Calculated properties

Nd2CoPtO6 (P21/c, monoclinic), Vac_Nd migration, ion charge: 3, path: the easiest that leads in all three directions
functional: r²SCAN+U on a learned potential's paths
migration barrier Em for 3D percolation: 3.08 eV

β-AgVO3 (Cm, monoclinic), vacant O site, position 2a, x/a = 0.43, y/b = 0, z/c = 0.85
functional: DD-RSH-CAM
E(2+/+) - E_VBM: 0.98 eV
E_CBM - E(2+/+): 2.77 eV
E(+/−) - E_VBM: 2.89 eV
E_CBM - E(+/−): 0.86 eV